| formula | case | method | remark | stable charge with the Fermi level at the VBM of amorphous ZrO2 [e] | stable charge with the Fermi level at the CBM of amorphous ZrO2 [e] |
|---|---|---|---|---|---|
| Al replacing Zr near the interface of an amorphous ZrO2 layer on amorphous Al2O3 | 2.7 Å from interface 1 in a-ZrO2, coordinated by 8 O | DFT-HSE06 | one site in one model; shallow levels aren't counted; includes a wider rearrangement of the stack | 1 | -1 |